Simulation summary

r2SCAN meta-GGA gives V<sub>5</sub>Ru<sub>3</sub>B<sub>12</sub> (P-6m2) a density ρ of 6.54 g/cm³, an energy above the convex hull of competing phases of 65 meV per atom, an E<sub>coh</sub> of 6.43 eV/atom and a density of states at the Fermi level of 0.31 per eV per atom.

r²SCAN+U gives NiSi<sub>2</sub>O<sub>5</sub> (P1) a density ρ of 3.19 g/cm³ and an energy above the convex hull of competing phases of 48 meV per atom.

r2SCAN meta-GGA gives Ca4SnO5 (P2/m) a density ρ of 4.07 g/cm³, an energy above the convex hull of competing phases of 81 meV per atom, an E<sub>coh</sub> of 5.39 eV/atom and a density of states at the Fermi level of 0.02 per eV per atom.

r2SCAN meta-GGA predicts that Cr<sub>4</sub>ZnGaC<sub>2</sub> (P6<sub>3</sub>/mmc) has a density ρ of 6.37 g/cm³, an energy above the convex hull of competing phases of 41 meV per atom, an E<sub>coh</sub> of 4.22 eV/atom and a density of states at the Fermi level of 0.33 per eV per atom.

r²SCAN+rVV10 predicts that Ni<sub>9</sub>Cu<sub>3</sub>Ge<sub>10</sub>Si<sub>2</sub> (Pm) has a density ρ of 7.77 g/cm³, an energy above the convex hull of competing phases of 68 meV per atom, an E<sub>coh</sub> of 4.64 eV/atom and a density of states at the Fermi level of 0.34 per eV per atom.

r2SCAN meta-GGA gives Mn<sub>3</sub>PtGa<sub>2</sub> (P-6m2) a density ρ of 9.40 g/cm³, an energy above the convex hull of competing phases of 62 meV per atom, an E<sub>coh</sub> of 3.89 eV/atom and a density of states at the Fermi level of 0.43 per eV per atom.

r2SCAN meta-GGA predicts that V-phase Ti<sub>4</sub>Ni<sub>4</sub>Si<sub>7</sub> has a density ρ of 5.39 g/cm³, an energy above the convex hull of competing phases of -12 meV per atom, an E<sub>coh</sub> of 5.39 eV/atom and a density of states at the Fermi level of 0.51 per eV per atom.

r2SCAN meta-GGA predicts that SnPO<sub>3</sub>Cl<sub>3</sub> (P-1) has a density ρ of 2.31 g/cm³, an energy above the convex hull of competing phases of 12 meV per atom and an E<sub>coh</sub> of 4.07 eV/atom.

r2SCAN meta-GGA predicts that Y2ScFe6Os3B6 (R-3m) has a density ρ of 9.18 g/cm³, an energy above the convex hull of competing phases of 102 meV per atom, an E<sub>coh</sub> of 5.99 eV/atom and a density of states at the Fermi level of 0.35 per eV per atom.

r2SCAN meta-GGA predicts that PdHf<sub>2</sub>O<sub>5</sub> (P-1) has a density ρ of 9.55 g/cm³, an energy above the convex hull of competing phases of 81 meV per atom and an E<sub>coh</sub> of 6.80 eV/atom.

r2SCAN meta-GGA predicts that BaB5O7N (Pna21) has a density ρ of 4.51 g/cm³, an energy above the convex hull of competing phases of 46 meV per atom and an E<sub>coh</sub> of 6.63 eV/atom.

r²SCAN+rVV10 predicts that Ge<sub>5</sub>C<sub>2</sub>F<sub>2</sub> (P1) has a density ρ of 4.36 g/cm³, an energy above the convex hull of competing phases of 89 meV per atom, an E<sub>coh</sub> of 4.82 eV/atom and a density of states at the Fermi level of 0.01 per eV per atom.

r²SCAN+rVV10 predicts that Li<sub>2</sub>HgSiTe<sub>4</sub> (I-42m) has a density ρ of 5.22 g/cm³, an energy above the convex hull of competing phases of 12 meV per atom and an E<sub>coh</sub> of 2.87 eV/atom.

r²SCAN+rVV10 predicts that GeV2O7 (P21/c) has a density ρ of 4.83 g/cm³, an energy above the convex hull of competing phases of 82 meV per atom and an E<sub>coh</sub> of 5.63 eV/atom.

r2SCAN meta-GGA predicts that Ag2O3 (Fdd2) has a density ρ of 7.00 g/cm³, an energy above the convex hull of competing phases of 82 meV per atom and an E<sub>coh</sub> of 2.88 eV/atom. Experiment gives Ag2O3 (Fdd2) a density of 7.084 g/cm³.

r2SCAN meta-GGA predicts that LaMgCu<sub>4</sub> (F-43m) has a density ρ of 7.02 g/cm³, an energy above the convex hull of competing phases of 23 meV per atom, an E<sub>coh</sub> of 3.69 eV/atom and a density of states at the Fermi level of 0.49 per eV per atom.

r2SCAN meta-GGA predicts that Ga2SiS5 (C2221) has a density ρ of 3.15 g/cm³, an energy above the convex hull of competing phases of 22 meV per atom and an E<sub>coh</sub> of 3.91 eV/atom.

r²SCAN+rVV10 gives MgS (F-43m) a density ρ of 2.08 g/cm³ and an E<sub>coh</sub> of 4.09 eV/atom. As measured, MgS (Fm-3m) has a density of 2.7 g/cm³ and a cohesive energy of 185 kcal/mol, or 4.01 eV per atom (298 K).

r2SCAN meta-GGA predicts that BaAuInO<sub>4</sub> (P-1) has a density ρ of 7.26 g/cm³, an energy above the convex hull of competing phases of 98 meV per atom and an E<sub>coh</sub> of 4.34 eV/atom.

r²SCAN+rVV10 gives Ge2SiP4 (Pnnm) a density ρ of 3.20 g/cm³, an energy above the convex hull of competing phases of 43 meV per atom and an E<sub>coh</sub> of 3.92 eV/atom.

r2SCAN meta-GGA gives Ba<sub>3</sub>Sn<sub>3</sub>Bi<sub>4</sub> (P2<sub>1</sub>/m) a density ρ of 7.30 g/cm³, an energy above the convex hull of competing phases of 30 meV per atom, an E<sub>coh</sub> of 3.17 eV/atom and a density of states at the Fermi level of 0.09 per eV per atom.

r2SCAN meta-GGA gives SrHfSnS<sub>5</sub> (P2<sub>1</sub>) a density ρ of 4.69 g/cm³, an energy above the convex hull of competing phases of 50 meV per atom, an E<sub>coh</sub> of 4.72 eV/atom and a density of states at the Fermi level of 0.09 per eV per atom.

r²SCAN+rVV10 gives SrAg2F4 (P4/nmm) a density ρ of 6.26 g/cm³, an energy above the convex hull of competing phases of 22 meV per atom and an E<sub>coh</sub> of 4.16 eV/atom.

r2SCAN meta-GGA gives ZrSi<sub>6</sub> (Cmcm) a density ρ of 3.27 g/cm³, an energy above the convex hull of competing phases of 140 meV per atom, an E<sub>coh</sub> of 4.96 eV/atom and a density of states at the Fermi level of 0.18 per eV per atom.

r²SCAN+rVV10 predicts that In2Ge2Te5 (P1) has a density ρ of 5.87 g/cm³, an energy above the convex hull of competing phases of 39 meV per atom and an E<sub>coh</sub> of 3.12 eV/atom.

r2SCAN meta-GGA gives K<sub>2</sub>NbAs<sub>2</sub> (Ibam) a density ρ of 3.32 g/cm³ and an E<sub>coh</sub> of 3.43 eV/atom.

r2SCAN meta-GGA predicts that rock-salt AgI has a density ρ of 6.78 g/cm³, an energy above the convex hull of competing phases of 40 meV per atom and an E<sub>coh</sub> of 2.33 eV/atom. Experimentally, AgI (phase not stated) has a cohesive energy of 108.3 kcal/mol, or 2.348 eV per atom (experimental atomization energy per formula unit). Experimentally, AgI (β) has a density of 5.67 g/cm³ (β form or βγ mixture at ordinary temperature).

r2SCAN meta-GGA gives TiTa<sub>3</sub>N<sub>6</sub> (C2/m) a density ρ of 9.42 g/cm³, an E<sub>coh</sub> of 6.92 eV/atom and a density of states at the Fermi level of 0.196 per eV per atom.

r2SCAN meta-GGA gives SrCuMoN<sub>3</sub> (P2<sub>1</sub>/c) (spin-unpolarized) a density ρ of 5.31 g/cm³ and an E<sub>coh</sub> of 4.89 eV/atom.

r²SCAN+rVV10 predicts that AlPS4 (P-42c) has a density ρ of 2.14 g/cm³, an energy above the convex hull of competing phases of -16 meV per atom and an E<sub>coh</sub> of 3.95 eV/atom.

r²SCAN+U predicts that Cs<sub>45</sub>Ti<sub>3</sub>O<sub>28</sub> (R3) has a density ρ of 4.24 g/cm³ and an energy above the convex hull of competing phases of 94 meV per atom.

r2SCAN meta-GGA gives Cm<sub>6</sub>NiSb<sub>2</sub> (P-62m) a density ρ of 11.70 g/cm³, an energy above the convex hull of competing phases of -8 meV per atom, an E<sub>coh</sub> of 4.26 eV/atom and a density of states at the Fermi level of 0.62 per eV per atom.